First-principles data

Compound  Space group  Theory  Result
Ac2ZnCoO6  Fm-3m, no. 225  r2SCAN+U  Co-projected spin moment magnitude from a calculation with spin-orbit coupling 1.08 Bohr magnetons
Ca2MnTaO6  P-1, no. 2  r2SCAN+U  Mn-projected spin moment magnitude from a calculation with spin-orbit coupling 3.32 Bohr magnetons
Heusler UNi2Sn  -  DFT-r2SCAN  U-projected spin moment magnitude from a calculation with spin-orbit coupling 1.71 Bohr magnetons
Tl2Fe(SeO3)2  C2/m, no. 12  r2SCAN+U+rVV10  Fe-projected spin moment magnitude from a calculation with spin-orbit coupling 3.52 Bohr magnetons